Calculated properties

PBE0-D3(BJ)/SMD//B3LYP-D4 gives hydrolysis of the Si–N bond in the silicon nitride cluster model SiF<sub>3</sub>-N(SiH<sub>3</sub>)<sub>2</sub> by water in aqueous solution (no added explicit waters, c(etchant) = 1 mol dm⁻³, via an associative pathway) (remark: this method missed its lab check; the change with temperature is unreliable; ωB97M-V's Si-N barriers are far below those from measured etch rates) a log10 of the pseudo-first-order Eyring rate constant per bond in s⁻¹ at 80 °C in pure water of -4.1 and a log10 of the pseudo-first-order Eyring rate constant per bond in s⁻¹ at 160 °C in pure water of -1.9. LC-ωPBE-D3(BJ)/SMD//B3LYP-D4 gives the aqueous cleavage of the Si-O bond of SiF3-OAl(OH)2(H2O) (a cluster model of a silicate of Al) by HF2⁻ (3 further explicit waters, etchant at 1 mol/L, associative path) (remark: this method missed its lab check; the change with temperature is unreliable; another path, with a much lower barrier, may be taken instead; the metal has fewer neighbors than in many solids, so may react far more easily than its film; the metal may hold too few waters; forms with a further bridge, which can be much lower, were left out) a decadic logarithm of the Eyring–Polanyi rate per bond in s⁻¹ at 80 °C with etchant at 1 mol dm⁻³ of 6.0. LC-ωPBE-D3(BJ)/SMD//B3LYP-D4 gives acidic hydrolysis of Si(C<sub>2</sub>H<sub>5</sub>)(CH<sub>3</sub>)<sub>2</sub>-OSiH<sub>3</sub> at the Si-O bond by H<sub>3</sub>O⁺ in water (cluster model of a silylated oxide or low-k film) (3 extra explicit H2O, [etchant] = 1 M, direct route, no adduct) (remark: this method missed its lab check; the change with temperature is unreliable; probably too high, as the hydronium must stay beside the bond) a decadic logarithm of the Eyring–Polanyi rate per bond in s⁻¹ at 80 °C with etchant at 1 mol dm⁻³ of -3.6 and a decadic logarithm of the Eyring–Polanyi rate per bond in s⁻¹ at 160 °C with etchant at 1 mol dm⁻³ of -2.1. DLPNO-CCSD(T)/CBS//B3LYP-D4 plus ωB97M-V/SMD solvation predicts that the aqueous oxidation of the Si-B bond of Si(OH)3-BH3⁻ (a cluster model of boron-doped silicon) by HO2⁻ (one-step oxidation, [etchant] = 1 M, 3 extra explicit H2O) (remark: this method missed its lab check; the change with temperature is unreliable; continuum solvation is poor at so high a charge) has a decadic logarithm of the Eyring–Polanyi rate per bond in s⁻¹ at 80 °C with etchant at 1 mol dm⁻³ of 1.3. r2SCAN-D4/SMD//B3LYP-D4 gives the aqueous cleavage of the Hf-N bond of Hf(OH)3-NHHf(OH)3 (a cluster model of the oxidised surface of a nitride of Hf) by HF2⁻ (3 further explicit waters, etchant at 1 mol/L, a path on which the metal first binds the new group) (remark: this method missed its lab check; the change with temperature is unreliable; rough, as its top isn't a saddle; the metal has fewer neighbors than in many solids, so may react far more easily than its film; the metal may hold too few waters; ωB97M-V's barriers on metals are below measured ones; forms with a further bridge, which can be much lower, were left out) a decadic logarithm of the Eyring–Polanyi rate per bond in s⁻¹ at 80 °C with etchant at 1 mol dm⁻³ of 4.1. PBE0-D3(BJ)/SMD//B3LYP-D4 predicts that Si–O bond cleavage in Si(OH)F<sub>2</sub>-OSiH<sub>3</sub> (a cluster model of SiO<sub>2</sub>) by F⁻ in aqueous solution (4 additional explicit water molecules, 1 M etchant, associative mechanism) (remark: this method missed its lab check; the change with temperature is unreliable) has a decadic logarithm of the Eyring–Polanyi rate per bond in s⁻¹ at 80 °C with etchant at 1 mol dm⁻³ of 3.5. ωB97M-V/C-PCM//B3LYP-D4 predicts that the aqueous PAA + HF oxidation of the Si–Ge bond of SiH<sub>3</sub>–GeH<sub>3</sub>, a SiGe cluster model (3 extra explicit H2O, preassociated etchant at 1 mol/L, concerted oxidation) (remark: this method missed its lab check; the change with temperature is unreliable; ωB97M-V's barriers for Ge and SiGe are far above those from measured etch rates) has a log10 of the pseudo-first-order Eyring rate constant per bond in s⁻¹ at 80 °C and 1 mol/L preassociated etchant of -7.0. r2SCAN-D4/SMD//B3LYP-D4 predicts that the reaction of HF with Si(OH)<sub>2</sub>F–OSi(OH)<sub>3</sub> (model compound for SiO<sub>2</sub>) that cleaves the Si–O linkage in aqueous solution (4 additional explicit water molecules, 1 M etchant, associative mechanism) (remark: this method missed its lab check; the change with temperature is unreliable) has a decadic logarithm of the Eyring–Polanyi rate per bond in s⁻¹ at 80 °C with etchant at 1 mol dm⁻³ of 5.9.